First-principles data

a-SiO₂ (4.1 OH/nm²), bis(cyclopentadienyl)dimethylhafnium adsorbed on a full inhibitor layer of acetic acid (bound by AcOH + OH* → C2H3O2* + H2O; 3.4 per nm²), less one molecule per cell,, 1.45 nm² of surface per supercell
functional: transition-state theory on HSE06-D3(BJ)//r2SCAN+rVV10
remark: not checked against measurements; one patch of a glass that a learned potential made; the slab has a lower form; with estimated vibrations
Arrhenius desorption activation energy of the intact molecule at 250 °C: 0.74 eV
common logarithm of k_des in s⁻¹ for the molecularly adsorbed species leaving intact at 150 °C: 9.0
common logarithm of k_des in s⁻¹ for the molecularly adsorbed species leaving intact at 250 °C: 10.7
common logarithm of k_des in s⁻¹ for the molecularly adsorbed species leaving intact at 350 °C: 11.8

W(110) (clean surface), AlCl3 adsorbed on a full inhibitor layer of butanethiol (bound by BuSH → C4H9* + S* + ½ H2; 2.7 per nm²), 1.48 nm² of surface per supercell
functional: transition-state theory on r2SCAN+rVV10
remark: not checked against measurements; the inhibitors move aside, over an unknown barrier; with estimated vibrations
Arrhenius desorption activation energy of the intact molecule at 250 °C: 1.75 eV
lg(A/s⁻¹) for desorption of the undissociated molecule, T = 250 °C: 16.7
common logarithm of k_des in s⁻¹ for the molecularly adsorbed species leaving intact at 150 °C: -4.1
common logarithm of k_des in s⁻¹ for the molecularly adsorbed species leaving intact at 250 °C: -0.1
common logarithm of k_des in s⁻¹ for the molecularly adsorbed species leaving intact at 350 °C: 2.6